First-principles data

## trigonal GdY<sub>2</sub>N<sub>3</sub> [P-3m1]
MS2 results
remark: doubtful: it includes the strain energy of another functional's geometry
heat of formation: -1.79 eV atom⁻¹

## α-trisilicon tetranitride [P31c]
MACE-MPA-0 (machine-learned potential) results
heat of formation: -1.16 eV atom⁻¹
experiment: formation enthalpy = -850.9 kJ/mol (α)

## orthorhombic ZnZr<sub>2</sub>NiIn [Cmmm]
PBE results
heat of formation: -0.43 eV atom⁻¹

## In4GaAlN6 [P3m1]
PET-MAD-S 1.6 (machine-learned potential) results
heat of formation: -0.38 eV atom⁻¹